Computed values

| formula | case | method | remark | result |
|---|---|---|---|---|
| α-cristobalite SiO2(101) with 4.9 single silanols per nm² | reaction O-AlEt2* + H2O2 → O-AlEt(OOH)* + C2H6 (co-reactant's ligand exchange; following O-H* + AlEt3 → O-AlEt2* + C2H6; the grafted Al is bonded to one O and one OH of the surface), 1.63 nm² cell | RPBE//r2SCAN+rVV10 | r2SCAN+rVV10 missed its lab check on barriers | reaction barrier with respect to the adsorbed initial state 0.82 eV; TS energy relative to isolated reactants 0.33 eV; reverse energy barrier from the product state before desorption 1.39 eV |
| mono-H-terminated Ge(100)-(2×1) (one H bonded to each dimer atom) | etch step (*Ge)2GeBr2 + Br(g) → (*Ge)GeBr3 + *Ge• (Br• breaking the Ge-Ge back bond; once the site has reacted with 1 HBr), periodic surface cell, 1.28 nm² in area | r2SCAN+rVV10 | this method missed its lab check on barriers; a barrierless path may exist; its electronic state is in doubt; semilocal DFT tends to lower or remove radicals' barriers; the path was followed in a higher electronic state; the saddle covers only part of the step | energy barrier from the adsorbed state 0.02 eV; reverse activation energy from an intermediate 0.22 eV; overall barrier height, max(E_j − E_i) for state j after state i 0.02 eV |